Calculated properties

Task: estimate the rMS-RPBEl result for the (010) surface of RbGaP (C2/m) (9.9 Å film).
Answer: electron affinity χ 1.44 eV

Task: estimate the r²SCAN result for Y5Bi4Se(110) (I4/m) (13.7 Å film).
Answer: N(E) within ~0.2 eV of EF 0.257 states/eV per atom

Q: What does MACE-MPA-0 (machine-learned potential) give for Cs2TlAs(010) (Amm2) (5.6 Å film)?
A: The γ_surf is 0.14 J/m².

Task: estimate the MACE-MPA-0 (machine-learned potential) result for the point defect Bi_Sn in ordered ZnSn0.5Si0.5N2 (I-4) (1 in 5).
Answer: ΔE_sub 2.19 eV

Q: What does HISS give for Hg3STe2(010) (Cmc2_1) (7.7 Å film)?
A: The IP is 5.81 eV.

Q: What does r²SCAN give for Si substituting for Ga in Li2InGaSe4 (I-4) (1 in 5)?
A: The length of lattice vector a is 5.930 Å, the c-axis length is 11.37 Å, the mean distance between the dopant and its 4 nearest neighbours is 2.305 Å and the change in cell volume per atom is 0.677 %.

Task: estimate the r²SCAN+rVV10 result for Zn3Ta2O8 (C2/c) (remark: doubtful: it includes the strain energy of another functional's geometry).
Answer: E_form -2.47 eV/atom

Q: What does PET-OMat-S (machine-learned potential) give for a neutral Fe-on-Pt antisite in FePtPd2Ni4 (Pmmm) (32-atom cell, from the pure elements)?
A: The ΔEf is -0.02 eV.

Q: What does HISS give for a film with its surfaces parallel to the (100) planes of BaCdBiF (about 9 Å thick (on the ordered crystal's own axes), with Sb for the outermost Bi)?
A: The IP is 3.27 eV.

Q: What does HSE give for the point defect Co_Be in zinc blende BeSe (1 in 16)?
A: The ΔE_sub is 0.54 eV.

Task: estimate the PET-OMat-S (machine-learned potential) result for FeCo2B (Pna2_1).
Answer: E_form -0.20 eV/atom

Task: estimate the TASK result for the point defect Tl_Pb in cotunnite (PbCl2) (1 in 8).
Answer: net spin magnetic moment per cell 1 μB and max. atomic spin moment ms 0.274 μB

Task: estimate the BEEF-vdW result for a neutral Sr vacancy (site 2 of 2) in Sr2IrNi (R3m) (28-atom cell, from the pure elements) (remark: doubtful: it includes the strain energy of another functional's geometry).
Answer: ΔEf 2.60 eV

Task: estimate the EV93 result for Mg3ZnAl3Ge2 (P31m).
Answer: N(E) within ~0.4 eV of EF 0.305 states/eV per atom

Q: What does HSE give for InSbNb2O8 (C2)?
A: The E_form is -2.19 eV/atom.

Task: estimate the r²SCAN result for the neutral point defect Se_Na (site 2 of 2) in Na2BeGeSe4 (I-4) (32-atom cell) (remark: doubtful).
Answer: calculated maximum gap around the Fermi energy 0.321 eV